formula & system & functional & remark & highest occupied level of the slab (relative to vacuum) [eV] & lowest unoccupied level of the slab (relative to vacuum) [eV] \\
\hline
amorphous SiO$_{2}$ surface bearing 4.1 OH groups per nm² & full inhibitor layer of CF3C2H4SH (bound by CF3C2H4SH + OH* → C3H4SF3* + H2O), grafting density 3.4 molecules/nm², 1.45 nm² simulation cell & r2SCAN+rVV10 & one patch of a glass that a learned potential made; the full layer is unfavourable at 200 °C and 100 Pa; the slab has a lower form; this layer may not form & -6.66 & -2.25 \\